Computed values

Task: estimate the optB88-vdW//rev-vdW-DF2 result for cubic WAl12 [Im-3] (remark: not checked against measurements).
Answer: harmonic free energy of formation at 200 °C -0.092 eV/atom, harmonic free energy of formation at 300 °C -0.090 eV/atom and harmonic free energy of formation at 400 °C -0.088 eV/atom